* trigonal Cr2C (space group #164): r2SCAN maximum ρλ over the transport axes 12.1 ×10⁻¹⁶ Ω m²
* monoclinic Y4Ni11In20 (space group #12): r2SCAN density of states at the Fermi level 0.38 per eV per atom
* In2Ta3Te6 (space group R32): r2SCAN+rVV10 closest Ta–Te contact distance 2.79 Å, closest In–Te contact distance 3.32 Å
* tetragonal K2MnBr5 (space group #107): r2SCAN+U+rVV10 shifted to the HSE06 gap n(E ⊥ c) at 589 nm 1.25, refractive index at 589 nm for light polarized along c 1.47
* tetragonal Zr2GaBi3 (space group #115): r2SCAN optical absorption per unit volume of a small spherical particle in water between 400 and 700 nm 8.6 μm²/μm³, optical absorption per unit volume of a small spherical particle in water between 700 and 1350 nm 4.9 μm²/μm³
* monoclinic YSeF (space group #11): r2SCAN effective mass of electrons 1.00 m_0
* tetragonal Pt7SnGe2 (space group #139): r2SCAN real permittivity ε′ at 633 nm -0.73, imaginary part of the dielectric constant at a wavelength of 633 nm 25
* FeTi3(PO4)6 (space group R3): r2SCAN+U d ln μ/d ln V of the magnetic moment μ 0.07, bulk modulus (K) 42.6 GPa